When PdIn deposited on BAs(001) is calculated with r2SCAN meta-GGA, the interfacial energy per unit area (γ$_{int}$) is 0.29 J/m². We ran r2SCAN meta-GGA on ErAu on β-Ga2O3(001) and found that its interfacial energy per unit area (γ$_{int}$) is -3.54 J/m². When YIn deposited on Si(100) is calculated with r2SCAN meta-GGA, the interfacial energy per unit area (γ$_{int}$) is -0.01 J/m². When Lu$_3$Si$_5$ deposited on Si(100), with Cl segregated at the interface is calculated with r2SCAN meta-GGA, the interfacial energy per unit area (γ$_{int}$) is 0.55 J/m².